CoGeNi (#62); r²SCAN; energy of formation: -0.1 eV/atom
SV2 (#129); r2SCAN+rVV10; states at the Fermi level per eV per atom of its element (V 3d): 0.73; states at the Fermi level per eV per atom of its element (S 3p): 0.14
Ba2GaZn3 (#69); r²SCAN; electrons per atom (filled shells, Ba 5p): 6.0; band centre from the Fermi level (filled shells, Ba 5p): -13.89 eV; electrons per atom (filled shells, Zn 3d): 10; band centre from the Fermi level (filled shells, Zn 3d): -7.35 eV; electrons per atom (filled shells, Ga 4s): 1.7; band centre from the Fermi level (filled shells, Ga 4s): -5.78 eV
La7MnBr12 (P-1); r2SCAN+rVV10; nearest neighbours (La–Mn): 2.78 Å; nearest neighbours (La–Br): 2.99 Å
ordered CuTe0.5Se0.5S (#36); HSE; calculated least direct gap: 0.98 eV; calculated band gap with spin-orbit coupling: 0.86 eV; calculated least direct gap with spin-orbit coupling: 0.95 eV
F7O5V4 (#4); r2SCAN+U; volume: 12 Å³/atom
Bi2IrSc5 (#62); r²SCAN; energy of formation: -0.8 eV/atom
Sb3SeZr5 (#193); r²SCAN; electrons per atom (filled shells, Zr 4d): 3.3; band centre from the Fermi level (filled shells, Zr 4d): -2.48 eV; electrons per atom (filled shells, Sb 5s): 1.5; band centre from the Fermi level (filled shells, Sb 5s): -10.56 eV; electrons per atom (filled shells, Sb 5p): 3.6; band centre from the Fermi level (filled shells, Sb 5p): -3.92 eV
B2Ca2InIr5 (#127); r²SCAN; states at the Fermi level: 0.25 per eV per atom
Ca2MnNbO6 (#11); HSE; calculated band gap: 2.4 eV
Hf4Ti2C3P3 (C2/c); r²SCAN; energy of formation: -1.2 eV/atom
Sr2Pd6AuGe (C2/m); r²SCAN; mean Bader basin volume (Sr): 19.2 Å³; mean Bader basin volume (Pd): 21.7 Å³; mean Bader basin volume (Au): 25.2 Å³; mean Bader basin volume (Ge): 16.4 Å³